Calculations on RuIr₈ (I4/mmm) with r2SCAN yield a density of 21.41 g/cm³, an energy above competing phases of -5 meV/atom, a cohesive energy of 7.06 eV/atom and a states at Fermi level of 0.72 per eV per atom.
With r2SCAN, we obtain for a (211) slab of HfMo₇ (Im3̄m) a surface energy of 2.97 J/m2.
With r2SCAN, we obtain for ZrSn3O8 (P2/m) a shear modulus of 98 GPa and a Young's modulus of 254 GPa.
With r2SCAN+U, we obtain for NiSbF5 (C2/c) a computed band gap of 3.92 eV.
With r2SCAN, we obtain for a (101̄) slab of Ca₃Dy₂O₆ (C2/m) (remark: 4f levels left out) an ionization energy of 4.59 eV.
With r2SCAN+rVV10, we obtain for a (211) slab of chalcopyrite silver aluminium sulfide (I4̄2d) a surface energy of 0.81 J/m2.
With HSE06, we obtain for NaGeNbO₅ (P2₁/c) a computed band gap of 4.88 eV.
With r2SCAN, we obtain for the (10-13) surface of Y4InN3 (P63/mmc) (remark: perhaps lowered by a distortion) a surface energy of 1.48 J/m2.
With r2SCAN+rVV10, we obtain for CsRb(SH)(SeH) (P2₁) a hole self-trapping energy of 0.85 eV and a depth of the self-trapped hole's level of 2.27 eV.
With r2SCAN, we obtain for PbScHf₃Ta₂Sb₃S₁₈ (P321) a bulk modulus of 28 GPa.
Calculations on Ba₂Pt₃O₈ (C2/m) with HSE06 yield a computed least direct gap of 2.60 eV.
With HSE06, we obtain for lutetium scandate (Ibca) a computed band gap of 5.67 eV.